{"formula": "Hf4Ta4Ga3Si", "sg": "P2", "xc": "r²SCAN", "heat of formation [eV/atom]": -0.5}